DFT results

Formula  Space group  Theory  Tc (iso. Eliashberg, r2SCAN, incl. any SOC correction) [K]
Ti3GeN2  P63/mmc  isotropic Eliashberg theory in r²SCAN  3.1